Sr-La-Zn compound SrLa₂Zn₆ (P6/mmm, no. 191)
functional: r²SCAN
La 5d orbital occupancy per atom: 2.8
centroid of the occupied La 5d PDOS (E_F = 0): -1.79 eV
La 4f orbital occupancy per atom: 0.2
centroid of the occupied La 4f PDOS (E_F = 0): -1.05 eV
Zn 3d orbital occupancy per atom: 10
centroid of the occupied Zn 3d PDOS (E_F = 0): -7.26 eV

ScAuGa (P-6m2)
functional: r²SCAN
Ga 4p orbital occupancy per atom: 2.7
centroid of the occupied Ga 4p PDOS (E_F = 0): -2.96 eV

CsZn3F9 (P6/mmm)
functional: r²SCAN
ε′(633 nm): -0.74
imaginary permittivity ε″ at 633 nm: 1.6

Mg-Ni-Pt compound Mg₄NiPt₁₅ (P4/mmm, no. 123)
functional: r²SCAN
cell volume per atom: 15.0 Å³ per atom

Fe-Ni-Ir compound Fe₂NiIr₅ (I4/mmm, no. 139)
functional: r²SCAN
computed band gap: 0.00 eV

KSb2O4(PO4) (C2/c)
functional: r²SCAN
effective mass of electrons along the crystallographic b axis: 0.42 m₀
electron effective mass in a direction tilted 14 degrees from the perpendicular to the ab plane: 0.50 m₀
electron effective mass m_e* at 14° from a: 0.69 m₀

orthorhombic lithium manganese(III) oxide
functional: r2SCAN+U
stiffness coefficient c44: 72.0 GPa
stiffness coefficient c55: 58.6 GPa
stiffness coefficient c66: 78.2 GPa

Mg-Ni-Pd-Zn compound MgNiPdZn (F-43m, no. 216)
functional: r²SCAN
Ni magnetic moment: 0.23 μ_B
Pd magnetic moment: 0.05 μ_B

fergusonite lanthanum niobate
functional: r²SCAN
La 5d orbital occupancy per atom: 1.1
lanthanum 5d band centre (filled states only, valence band top at zero): -2.59 eV
La 4f orbital occupancy per atom: 0.2
lanthanum 4f band centre (filled states only, valence band top at zero): -1.61 eV
Nb 4d orbital occupancy per atom: 2.6
niobium 4d band centre (filled states only, valence band top at zero): -3.11 eV

C₂H₄N₆O₄ (P-1, no. 2)
functional: r2SCAN+rVV10
N 2p orbital occupancy per atom: 3.0
nitrogen 2p band centre (filled states only, valence band top at zero): -4.91 eV

calcium metaphosphate (Cc, no. 9)
functional: r²SCAN
Pugh's ratio B/G: 2.01
longitudinal speed of sound: 6.03 km/s
shear wave velocity: 3.30 km/s
average sound velocity: 3.68 km/s
T_Debye: 468 K
minimum lattice thermal conductivity κ_min: 1.3 W/mK

K₂Hg(BrO₃)₂(NO₃)₂ (Pnnm, no. 58)
functional: r²SCAN
d_NN(N–O): 1.24 Å
d_NN(Br–O): 1.64 Å
d_NN(Hg–O): 2.42 Å
d_NN(K–O): 2.75 Å

silver bromide (AgBr₂) (C2/m, no. 12)
functional: r2SCAN+rVV10
free-carrier plasma frequency: 3.31 eV
root mean square (RMS) electron velocity on the Fermi surface: 4.10 ×10⁵ m/s
ρλ: 20.0 ×10⁻¹⁶ Ω m²
lowest free-carrier plasma energy: 0.40 eV
plasma frequency along the direction where it is highest: 4.95 eV
product of bulk resistivity and mean free path (ρ_0λ) along the optimal axis: 9.78 ×10⁻¹⁶ Ω m²

Sc2RuP (Amm2)
functional: r²SCAN
average imaginary part of the interband relative permittivity (800–2500 nm): 33

Na₅AsS₄Cl₂ (Amm2, no. 38)
functional: r2SCAN+rVV10
electron effective mass for density of states calculations: 1.8 m₀
effective density of states at the conduction band edge at room temperature: 6.2e+19 cm^-3
energy separation between the two lowest conduction bands: 2.00 eV
hole effective mass m_h*: 1.9 m₀
hole DOS mass m_dh: 2.7 m₀
valence band effective density of states N_v at room temperature: 1.1e+20 cm^-3

KRaEuWO₆ (F-43m, no. 216)
functional: r2SCAN shifted to the HSE06 gap
long-wavelength refractive index: 2.00
high-frequency dielectric constant: 4.02
index of refraction at 589 nm: 2.06
ν_d: 22
photon energy at which the direct absorption coefficient reaches 1 μm⁻¹: 3.39 eV
computed excess of the optical onset over the energy gap: 0.20 eV